First-principles data

Crystal	Space group	Case	Method	Remark	Isotropic ¹⁷⁷Hf hyperfine coupling a [MHz]	Axial ¹⁷⁷Hf hyperfine coupling b (A∥ = a + 2b) [MHz]
monoclinic hafnium oxide	P2<sub>1</sub>/c	indium–nitrogen defect pair (In<sub>Hf</sub>–N<sub>O</sub>), charge -1, spin 1/2, on the O site with 3 Hf at a mean 2.08 Å, about C1 symmetry, nucleus: Hf with 6 O at 2.04 to 2.23 Å and 1 N at 2.10 Å, 2.1 Å from the atom with the most spin	PBEsol on HSE06 geometries	this charge is never the stable one; the isotropic part lacks core polarization	-22.6	0.90